Simulation summary

- orthorhombic NbPd (Pmma): GGA-PBEsol mean density of states in a window of roughly ±0.2 eV centred on EF 0.956 states/eV per atom, Fermi-surface average of vF 3.795 10⁵ m/s, arithmetic mean of the Voigt and Reuss shear moduli 69.86 GPa, polycrystalline Young's modulus (Hill) 188.9 GPa, free-carrier plasma energy averaged over all directions 5.594 eV, mean ρ0 × λ over crystal directions 8.146 10⁻¹⁶ Ω m²
- tetragonal K2Sr2AsP (P-4m2): GGA-PBEsol electron effective mass m* 0.21 m₀
- triclinic AgBi3Se6 (P-1): PBEsol+D3(BJ) (remark: doubtful: it relaxed to a cell whose proportions differ from the given one's by over 8%) mean density of states in a window of roughly ±0.2 eV centred on EF 0.357 states/eV per atom
- orthorhombic Mg4SSe2Te (Pmm2): LDA (remark: doubtful) orientationally averaged effective hole mass (harmonic average) 0.650 m₀